compound, space group, system, method, remark, result
MgSn₃C₄N₈, R3̄m, -, BEEF-vdW, -, electron band mass 0.62 m₀
Rb4HfSe4, I-42m, -, GGA-PBEsol, -, E_form -1.18 eV atom⁻¹
Bi2InGaC2O2, P3m1, on the lattice of Y2InGaC2O2, r²SCAN, -, theoretical Eg 1.04 eV
Fe₄Co₃PtB₄, Amm2, -, rSCAN, -, magnetic moment 1.14 μB per atom
TiSeO, P3₁, -, HSE06, -, theoretical smallest direct gap 2.285 eV
C₇H₄NiO₂S₇, C2/c, under an applied pressure of 4 GPa, r2SCAN+D3(BJ), without LO-TO splitting, highest phonon wavenumber at q = 0 (without LO–TO splitting) 3167 cm⁻¹
YAl2Ga6, P6/mmm, -, SevenNet-0 (machine-learned potential), -, volume per atom 18.5 Å³/atom
In2ZrCl6, P-3m1, -, HSE06+BSE, -, ground-state direct-exciton binding energy 0.749 eV; index of refraction at 589 nm (excitons included) 2.353
Y4C3, I-43d, at 4.5 GPa, evGW@r2SCAN, -, theoretical Eg 0.72 eV
Na₂FeRuS₆, R3̄, -, LDA, -, average DOS within approximately ±0.2 eV of the Fermi level 0.802 states/eV per atom; near-EF spin polarization 7.39 %; maximum site-projected spin moment 1.736 Bohr magnetons
YNiIn, C2/m, -, r²SCAN, -, E_form -0.54 eV atom⁻¹
Li2SnGeS4, Cm, -, HSE06, -, shortest Li nearest-neighbour distance 2.473 Å; longest Li–neighbour distance in the first coordination sphere 2.487 Å
BeCd₃TeSe₃, R3m, -, HSE06, -, volume per atom 27.0 Å³/atom
Ta3VCrN5, R3m, -, GGA-PBEsol, -, magnetic moment 0.21 μB per atom
WC-type zirconium monotelluride, -, uniaxially strained by +3% along [11̄00], v2-sregTM, -, theoretical Eg 0.00 eV
BaPtS₃, P6₃/mmc, -, MN15-L, -, direction-averaged hole mass mh (harmonic mean) 1.170 m₀